the study of a defect (r2SCAN, against HSE06's band edges) run on zinc-blende aluminum phosphide [No. 216], substitutional Ge impurity at the P site (Ge_P) finished: defect formation energy E_f (EF at midgap, most favorable chemical potentials) = 1.18 eV
HSE06 run on rubidium lanthanum tungstate [No. 12] finished: computed bandgap = 5.28 eV
r2SCAN+rVV10 run on LiCdInSe3 [No. 8] finished: volumetric mass density = 4.90 g/cm³, E_compound − E_competing phases = 9 meV per atom, crystal binding energy relative to isolated atoms = 3.20 eV/atom
r²SCAN run on A15 Ta3Sn, (221) surface plane finished: work function = 4.05 eV
the study of a defect (r2SCAN+rVV10, against HSE06's band edges) run on K3InSb2 [No. 72], interstitial H (H_i) finished: defect formation energy E_f (EF at midgap, most favorable chemical potentials) = 1.29 eV
r²SCAN run on Cs10Mo6N15 [No. 167] finished: shear modulus μ = 23 GPa, elastic modulus = 58 GPa
r²SCAN run on Y3Sn4 [Cmcm] finished: ΔEf = -0.75 eV/atom
r²SCAN run on Ru2IrB2 [No. 127], (111) surface plane finished: surface formation energy = 2.22 J m-2
r2SCAN+rVV10 run on Ca3Al3N5 [No. 2] finished: bulk elastic modulus = 125 GPa
r2SCAN+rVV10 run on CaCrTeO6 [No. 163] finished: largest site-resolved magnetic moment = 1.63 μB, μ_0M_s = 0.00 T, energy by which FM order is favored over the best competing order = -1 meV per magnetic atom
RPA, on RPBE's structures run on Ti6Ga2C [P4/mmm], (001) surface finished: ΔE_ads of CO at the RPA level = -3.67 eV
the study of a defect in HSE06 (with r2SCAN+rVV10's lattice and size correction) run on Ba3Sb2O [Pbam], Sb vacancy finished: HSE06 energy separation between the deepest antimony vacancy level and the nearer band edge = 0.14 eV, EC − ED (HSE06) = 0.14 eV